First-principles data

We ran hybrid DFT (HSE06) on PtSn3S7Se in R3m and found that its computed bandgap energy is 1.61 eV.

We ran PBEsol+DMFT on TiSnS2Se2 in P-3m1 (under 6 GPa pressure) and found that its computed bandgap energy is 0.00 eV.

We ran hybrid DFT (HSE06) on YHfGa6 in P4/mmm and found that its computed bandgap energy is 0.00 eV.

We ran HSE06+D3(BJ) on Pt2Se3S in P2/m (remark: doubtful) and found that its computed bandgap energy is 0.31 eV.